Calculated properties

Crystal & System & Functional & Remark & Result \\
\hline
CH4 adsorbed on fluorinated bixbyite In2O3(111) with 10.1 F per nm² & molecular adsorption, coverage 0.56 nm⁻² & r2SCAN+rVV10 & not checked against measurements; one of several forms of this termination & adsorption energy (negative if bound) -0.31 eV \\
(CH3)2NNH2 adsorbed on Ru(0001) precovered with 1.9 (MeCp) per nm² & 1.59 nm² cell & r2SCAN+rVV10//rev-vdW-DF2 & the same calculation in rev-vdW-DF2 missed its lab check on clean surfaces & adsorption energy (negative if bound) -1.49 eV \\
N2 adsorbed on Ir(111) precovered with 1.9 hfac per nm² & 1.61 nm² cell, hfac: hexafluoroacetylacetonate & rev-vdW-DF2 & this method missed its lab check on clean surfaces & adsorption energy (negative if bound) -0.46 eV \\
hexafluorobutadiene adsorbed on hydroxylated wurtzite ZnO(0001), with 5.6 bridging OH per nm² & coverage 0.92 per nm², intact & r2SCAN+rVV10 & not checked against measurements; the slab has an unscreened polarization field; a bond of the surface opens & adsorption energy (negative if bound) -2.60 eV \\
SiCl3CH2CHCH2 adsorbed on Ni/Si-terminated NiSi(010) (axes b < a < c) & - & r2SCAN+rVV10//rev-vdW-DF2 & the same calculation in rev-vdW-DF2 missed its lab check & adsorption energy (negative if bound) -2.49 eV; formation energy (against CH4(g), SiH4(g), HCl(g) and H2(g)) -1.83 eV \\
Si2Cl6 on Si-terminated C54 TiSi2(111) with preadsorbed CH3 (8.8 nm⁻²) & A = 1.36 nm² & r2SCAN+rVV10//rev-vdW-DF2 & the same calculation in rev-vdW-DF2 missed its lab check on clean surfaces; the surface itself rearranges; may include a further rebuilding of the surface & adsorption energy (negative if bound) -0.45 eV; change in adsorption energy from the clean surface (positive if weaker) 0.05 eV \\
MoH2(EtCp)2 adsorbed on Mo(110) precovered with 9.1 O per nm² & A = 1.75 nm² & r2SCAN+rVV10//rev-vdW-DF2 & the same calculation in rev-vdW-DF2 missed its lab check on clean surfaces; an adsorbate's ring lies on the surface, and has nearly left its metal & adsorption energy (negative if bound) -3.95 eV \\
NiCl2 adsorbate on the NiAl(110) slab with mixed Al–Ni termination and a pre-existing adlayer of 5.3 C2H5 units per nm² & A = 0.94 nm² & RPBE//rev-vdW-DF2 & the same calculation in rev-vdW-DF2 missed its lab check on clean surfaces; the layer rearranges into a lower form than its reference & adsorption energy (negative if bound) -0.64 eV; change in adsorption energy from the clean surface (positive if weaker) 1.36 eV \\